Computed values

According to LDA, O$_{6}$Se$_{2}$TiZr$_{3}$ [No. 6] (at a pressure of 6 GPa) has a hole mass (harmonic mean over directions) of 0.504 m_e.
At the r²SCAN level, Zn8S5Se3 [P3m1] (+2% uniaxial strain along [1-100], other dimensions held) shows a hole mass (harmonic mean over directions) of 0.462 m_e, an energy relative to the unstrained cell of 2.857 meV/atom and a uniaxial stress, positive in tension of 2.313 GPa.